{"formula": "lone Ni ad-atom on Zn(0001)", "xc": "r²SCAN+rVV10", "nearest-neighbour distance to Zn at the saddle point for the most facile hop [Å]": 2.22, "Δz from the clean surface's topmost atom, at the saddle point of the hop with the lowest activation energy [Å]": 1.41, "Bader charge at the transition state of the lowest-barrier hop [e]": -0.22, "adatom spin moment magnitude (Hirshfeld) at the lowest-barrier hopping saddle point [μ_B]": 0.00}